crystal	case	theory	remark	mean defect-induced chemical shift of the nitrogen 1s binding energy (initial state, 2 atoms at 3.1 Å from the defect centre) [eV]	initial-state Ga 2p XPS shift produced by the defect at a single atomic site 3.1 Å from its center [eV]	defect-induced initial-state N 1s binding-energy shift for one atom 3.2 Å from the defect center (3rd highest value among 3 site types at that distance) [eV]	defect-induced N 1s core-level binding energy shift (initial-state approximation, single atom at 3.2 Å from the defect centre, 2nd highest in value of 3 groups there) [eV]	initial-state N 1s binding-energy shift caused by the defect (mean over 2 atoms 3.2 Å from the defect's centre, the highest in value of 3 sorts there) [eV]	defect-induced N 1s XPS binding energy shift in the initial-state approximation, averaged over the 2 atoms forming the lower-valued of 2 sets located 3.3 Å from the center of the defect [eV]
Al0.25Ga0.75N with Si3N4 films on its polar faces	N vacancy (charge +3; 0.8 Å into the Al0.25Ga0.75N from the interface at the N face (000-1) of Al0.25Ga0.75N; nearest its centre are Ga at 2.3 Å, Ga at 2.3 Å and Ga at 2.4 Å) in a stack	PBEsol on HSE06 geometries	atoms' shifts narrowly missed their lab check; one small model of the interface	1.38	1.14	1.24	1.34	1.45	1.15